crystal	space group	system	method	remark	result
Ti3Nb2	I4/mmm	neutral missing Nb atom, 25-atom cell, Nb-rich growth conditions	r2SCAN+SOC	doubtful: it includes the strain energy of another functional's geometry	defect formation enthalpy ΔHf 1.20 eV
SrCa2Al	P4/mmm	-	DFT-r2SCAN	-	unit-cell edge length a 3.835 Å; lattice parameter c 10.06 Å
Sr2AsCl(11-20)	R-3m	11.1 Å thick film	DFT-HSE06	doubtful: it includes the strain energy of another functional's geometry	E_surf 0.70 J m-2
MgV2O6	C2/m	neutral missing Mg atom, periodic cell with 54 atoms	DFT-PBEsol	-	calculated largest gap near EF 2.500 eV; calculated electronic gap between occupied and empty levels 0.000 eV
Ta2Si	I4/mcm	Ga-on-Ta substitution, substitution level 1/16	DFT-r2SCAN	-	DOS within ~0.4 eV of EF 0.510 states/eV per atom
Sc4RhPd3	P4/mmm	-	mBEEF	-	DOS within ~0.2 eV of EF 0.526 states/eV per atom
ordered Mg0.75Cd0.25TiN2	P1	-	DFT-HSE06	-	mass density 4.003 g cm⁻³; mean NN distance 1.963 Å; unit-cell edge length a 5.200 Å; b 5.768 Å; lattice parameter c 6.762 Å; average nearest-neighbor distance around Cd (CN = 4) 2.248 Å
Fr4NaLi3Te4	I-42m	-	DFT-r2SCAN	-	me* 0.22 m0
FeSi-type RuSi	P213	Co substituting for Si, 1 in 16	r2SCAN+rVV10	-	energy of substitution 2.41 eV
SrSi2-type BaSi2	-	Zr-on-Ba substitution, substitution level 1/8	LAK	-	total magnetic moment per cell 2.002 Bohr magnetons; largest local magnetic moment (spin contribution) 0.899 Bohr magnetons
SrGe2I6	-	neutral Ge-on-I antisite defect (next to 1 Ge and 2 Sr) in a sheet, periodic cell with 27 atoms	HSE12s	doubtful	ionization energy 5.84 eV
Ba2TiSnO6	Pmm2	P-on-O substitution (site 1 of 5), substitution level 1/24	LC-ωPBE	-	calculated largest gap near EF 6.628 eV; calculated electronic gap between occupied and empty levels 6.628 eV; total magnetic moment per cell 1 Bohr magnetons; largest local magnetic moment (spin contribution) 0.484 Bohr magnetons